monoclinic LaScGe₂O₇ (space group C2, monoclinic), V_O (q = 0) (site 2 of 4), 33 atoms per supercell
functional: r²SCAN
calculated largest Eg near the Fermi energy: 3.619 eV
calculated energy gap between occupied and unoccupied states: 3.619 eV